Computed values

crystal & theory & remark & barrier to pass through the sheet from its physisorption well [eV] \\
\hline
one H2O molecule on free-standing graphene with a four-atom hole (one C and its three neighbours) & r2SCAN+rVV10 & r2SCAN+rVV10 missed its lab check on the few such cases measured; assumes that the spin changes freely & 2.97 \\